1. CrSr3N3(0001) surface (P63/m, #176), 13.1 Å thick: GGA-PBE (remark: doubtful) specific surface energy 0.6 J m⁻²